formula & system & method & charge on the Cu atom from Hirshfeld population analysis (HPA) [e] & Hirshfeld charge on the N,N'-dimethyl-2,4-pentanediiminato ligand [e] & Hirshfeld charge on the methyl isocyanide ligand [e] \\
\hline
gaseous Cu(nacnac)(CNMe) & name: (N,N'-dimethyl-2,4-pentanediiminato)(methyl isocyanide)copper & ωB97X-D3(BJ) & 0.34 & -0.41 & 0.06 \\